First-principles data

formula  symmetry  system  functional  remark  surface energy γ [J m⁻²]
monoclinic Hf2NiSi2  #12  (010) face, 3.8 Å film  HSEsol  doubtful: it includes the strain energy of another functional's geometry  2.62